DFT results

When the (001) surface of Au6Cu5In in P2/m (19.9 Å film) is calculated with r²SCAN, the surface energy is 1.23 J m-2.
We ran r²SCAN+SOC on a neutral vacancy on the N sublattice (V_N) (site 1 of 5) in Ga₆Al₂N₅As₃ in P1 (supercell size: 32 atoms) and found that its electronic density of states near the Fermi level (within about 0.4 eV) is 0.106 states/eV per atom.